- Ga24TiSi7C8N24 (Cm): r2SCANh computed energy gap including spin-orbit interaction 3.85 eV, calculated density 5.52 g cm⁻³, energy relative to competing phases 71 meV/atom
- barium lead tantalum oxide (Ba5PbTa36O96) (C2): hybrid DFT (HSE06) computed energy gap including spin-orbit interaction 3.80 eV